{"compound": "TiPt₂S₅Se", "space_group": "P3m1", "method": "TM", "remark": "doubtful: it includes the strain energy of another functional's geometry", "E_f [eV atom⁻¹]": -0.70}
{"compound": "Rb₂NbCl₆", "space_group": "Fm3̄m", "expt.": "formation enthalpy -1619 kJ/mol", "method": "r²SCAN+SOC", "E_f [eV atom⁻¹]": -1.91}